First-principles data

* Sr4Te3 (space group R-3m, no. 166): PBEsol (remark: without LO-TO splitting) highest Γ-point phonon frequency 149 cm-1
* Al5Ga2N7 (space group C2/m, no. 12): PET-MAD-S 1.6+D3(BJ) (machine-learned potential) (remark: without LO-TO splitting) highest Γ-point phonon frequency 747 cm-1
* CCr3N (space group Cmcm, no. 63): PET-OMat-S (machine-learned potential) (remark: without LO-TO splitting) highest Γ-point phonon frequency 647 cm-1
* PtNi2Ge4 (space group R-3m): PET-OMat-S (machine-learned potential) (remark: without LO-TO splitting) highest Γ-point phonon frequency 241 cm-1
* ordered Hf0.75Ti0.25S1.25Se0.75 (space group Cm, no. 8): PET-MAD-S 1.6+D3(BJ) (machine-learned potential) (remark: without LO-TO splitting) highest Γ-point phonon frequency 324 cm-1
* F2NbS2 (space group P-1, no. 2): rVV10 (remark: without LO-TO splitting) highest Γ-point phonon frequency 556 cm-1
* Nb5Fe (space group Cmmm): MACE-MPA-0 (machine-learned potential) (remark: without LO-TO splitting) highest Γ-point phonon frequency 235 cm-1
* F5NaORb2Zr (space group I4mm, no. 107): PBEsol (remark: without LO-TO splitting) highest Γ-point phonon frequency 763 cm-1
* Cu4Ni (space group I4/mmm, no. 139): PBEsol (remark: without LO-TO splitting) highest Γ-point phonon frequency 275 cm-1
* FeMn2Ni (space group I-4m2, no. 119): r²SCAN (remark: doubtful; without LO-TO splitting) highest Γ-point phonon frequency 298 cm-1
* Sc3SeTe (space group P21/m, no. 11): SevenNet-0 (machine-learned potential) (remark: without LO-TO splitting) highest Γ-point phonon frequency 231 cm-1
* AgCl3Na2 (space group I4/mmm, no. 139): PET-MAD-S 1.6 (machine-learned potential) (remark: without LO-TO splitting) highest Γ-point phonon frequency 185 cm-1